DFT results

With a learned potential, on a structure that the potential relaxed and DFT didn't, we obtain for hexagonal Al₃Tm₄ (P6/mmm) a volume after relaxation with a machine-learning interatomic potential instead of DFT of 22.94 Å^3/atom, a MLIP formation energy (MLIP-relaxed structure, no DFT relaxation) of -0.293 eV/atom and a MLIP energy above competing phases (MLIP-relaxed structure, no DFT relaxation) of 87 meV/atom.
Calculations on Sr4CoO4N (Cmcm) with a learned potential, on a structure that the potential relaxed and DFT didn't yield a volume after relaxation with a machine-learning interatomic potential instead of DFT of 15.71 Å^3/atom, a MLIP formation energy (MLIP-relaxed structure, no DFT relaxation) of -2.348 eV/atom and a MLIP energy above competing phases (MLIP-relaxed structure, no DFT relaxation) of 120 meV/atom.
With a learned potential, on a structure that the potential relaxed and DFT didn't, we obtain for cubic DyGePt₆ (Fm-3m) a volume after relaxation with a machine-learning interatomic potential instead of DFT of 15.86 Å^3/atom, a MLIP formation energy (MLIP-relaxed structure, no DFT relaxation) of -0.562 eV/atom and a MLIP energy above competing phases (MLIP-relaxed structure, no DFT relaxation) of 116 meV/atom.
With a learned potential, on a structure that the potential relaxed and DFT didn't, we obtain for orthorhombic AsCdFe₂N (Cmcm) a volume after relaxation with a machine-learning interatomic potential instead of DFT of 13.47 Å^3/atom, a MLIP formation energy (MLIP-relaxed structure, no DFT relaxation) of 0.146 eV/atom and a MLIP energy above competing phases (MLIP-relaxed structure, no DFT relaxation) of 248 meV/atom.
With a learned potential, on a structure that the potential relaxed and DFT didn't, we obtain for trigonal BGa₃Li₈ (P3m1) a volume after relaxation with a machine-learning interatomic potential instead of DFT of 14.10 Å^3/atom, a MLIP formation energy (MLIP-relaxed structure, no DFT relaxation) of -0.063 eV/atom and a MLIP energy above competing phases (MLIP-relaxed structure, no DFT relaxation) of 200 meV/atom.
With a learned potential, on a structure that the potential relaxed and DFT didn't, we obtain for monoclinic CsH₂NiO₅P (P2₁) a volume after relaxation with a machine-learning interatomic potential instead of DFT of 14.18 Å^3/atom, a MLIP formation energy (MLIP-relaxed structure, no DFT relaxation) of -1.844 eV/atom and a MLIP energy above competing phases (MLIP-relaxed structure, no DFT relaxation) of 70 meV/atom.
With a learned potential, on a structure that the potential relaxed and DFT didn't, we obtain for orthorhombic Al₃Tm₃Zr₂ (Fmmm) a volume after relaxation with a machine-learning interatomic potential instead of DFT of 22.61 Å^3/atom, a MLIP formation energy (MLIP-relaxed structure, no DFT relaxation) of -0.284 eV/atom and a MLIP energy above competing phases (MLIP-relaxed structure, no DFT relaxation) of 105 meV/atom.
Calculations on Cs2NiPO5 (P21/m) with a learned potential, on a structure that the potential relaxed and DFT didn't yield a volume after relaxation with a machine-learning interatomic potential instead of DFT of 17.53 Å^3/atom, a MLIP formation energy (MLIP-relaxed structure, no DFT relaxation) of -2.036 eV/atom and a MLIP energy above competing phases (MLIP-relaxed structure, no DFT relaxation) of 80 meV/atom.